First-principles data

At the LDA level, a (101) slab of BaPd₂In [Pnma] shows a surface energy per unit area of 0.72 J/m².
According to r2SCAN, a (210) slab of FeB-type thorium monosilicide has a surface energy per unit area of 1.20 J/m².
At the r2SCAN level, a (010) slab of Mg₃WN₄ [Pmn2₁] shows a surface energy per unit area of 1.23 J/m².
According to r2SCAN, the (100) surface of AgAsO2 [P21] has a surface energy per unit area of 0.20 J/m².
According to r2SCAN, a (110) slab of Sc₃CoC₄ [Immm] has a surface energy per unit area of 1.88 J/m².
According to r2SCAN, the (151) surface of V3Cr2B6 [Cmmm] (no spin) has a surface energy per unit area of 3.20 J/m².
According to r2SCAN, a (40-1) slab of Mg₂Ni₇ [C2/m] has a surface energy per unit area of 1.93 J/m².
At the r²SCAN+rVV10 level, a (01-14) slab of Mg₃Te₂S [P3m1] shows a surface energy per unit area of 0.47 J/m².